Computed values

Ru [Fm-3m], slip by 1/6[11-2] on (111), under 2% tensile biaxial strain in the plane; LDA on r2SCAN geometries (remark: not checked against measurements); unstable stacking energy, atoms relaxed only perpendicular to the fault plane: 554 mJ/m²; GSFE at full slip (normal relaxation only): -745 mJ/m²